1. amorphous phase of InGaZnO4 (270 K/ps quench), O atom (neighbours Zn at 1.98 Å (which has 4 O), Zn at 2.11 Å (3 O), In at 2.13 Å (6 O), In at 2.16 Å (5 O); 2.82 Å from the defect) at an O vacancy (charge 0; the missing O was bonded to 2 In and 1 Zn; nearest metals Zn at 1.7 Å, In at 1.8 Å, In at 2.3 Å, Ga at 3.2 Å and Ga at 3.2 Å), convolved with a 1 eV broadening function, energies calibrated on the observed peak of ZnO: r²SCAN with a full core hole (remark: such values missed their lab check; a learned potential made the glass) E_onset (O K-edge, σ = 0.25 Mb) 531.62 eV, O K-edge XAS intensity-weighted average energy (IWAE, 528–548 eV) 538.23 eV, O K-edge XAS peak position (1st of 3 peaks) 533.7 eV, O K-edge absorption peak energy (2nd of 3 peaks) 535.8 eV, energy position of peak 3 of 3 in the O K-edge absorption spectrum 537.7 eV
2. a-GaZnO (Ga:Zn = 1:2), O atom (neighbours Ga at 1.81 Å (which has 3 O), Ga at 1.85 Å (4 O), Zn at 1.92 Å (3 O); 2.54 Å from the defect) at an O vacancy (charge 0; the missing O was bonded to 3 Ga and 1 Zn; nearest metals Ga at 1.6 Å, Ga at 1.7 Å, Ga at 2.1 Å, Zn at 2.4 Å and Ga at 3.1 Å), convolved with a 1 eV broadening function, energies calibrated on the observed peak of ZnO: r²SCAN with a full core hole (remark: such values missed their lab check; a learned potential made the glass) E_onset (O K-edge, σ = 0.25 Mb) 532.43 eV, O K-edge XAS intensity-weighted average energy (IWAE, 528–548 eV) 539.09 eV, O K-edge XAS peak position (1st of 4 peaks) 534.7 eV, O K-edge absorption peak energy (2nd of 4 peaks) 536.8 eV, energy position of peak 3 of 4 in the O K-edge absorption spectrum 542.8 eV, position of the 4th of 4 absorption peaks at the O K edge 546.2 eV
3. a-GaZnO (Ga:Zn = 5:1), O atom (neighbours Ga at 1.85 Å (which has 4 O), Ga at 1.93 Å (5 O), Ga at 1.98 Å (5 O)), defect-free, melt-quenched sample 1, broadened by 1 eV, energy scale aligned to the experimental peak of ZnO: LAK with a full core hole on r²SCAN geometries (remark: such values missed their lab check; a learned potential made the glass) E_onset (O K-edge, σ = 0.25 Mb) 532.56 eV, O K-edge XAS intensity-weighted average energy (IWAE, 528–548 eV) 539.05 eV, O K-edge XAS peak position (1st of 5 peaks) 534.9 eV, O K-edge absorption peak energy (2nd of 5 peaks) 537.4 eV, energy position of peak 3 of 5 in the O K-edge absorption spectrum 541.0 eV, position of the 4th of 5 absorption peaks at the O K edge 543.8 eV
4. a-InGaZnO (In:Ga:Zn = 1:4:1), O atom (neighbours Ga at 1.87 Å (which has 4 O), Ga at 1.92 Å (4 O), Ga at 2.12 Å (5 O); 3.95 Å from the defect) at an O vacancy (charge +2; the missing O was bonded to 1 In and 2 Ga; nearest metals Ga at 2.4 Å, In at 2.5 Å, Ga at 2.9 Å, Ga at 2.9 Å and Ga at 3.3 Å), convolved with a 1 eV broadening function, energies calibrated on the observed peak of ZnO: LAK with a full core hole on r²SCAN geometries (remark: such values missed their lab check; a learned potential made the glass) E_onset (O K-edge, σ = 0.25 Mb) 531.66 eV, O K-edge XAS intensity-weighted average energy (IWAE, 528–548 eV) 538.58 eV, O K-edge XAS peak position (1st of 3 peaks) 534.9 eV, O K-edge absorption peak energy (2nd of 3 peaks) 538.0 eV, energy position of peak 3 of 3 in the O K-edge absorption spectrum 541.1 eV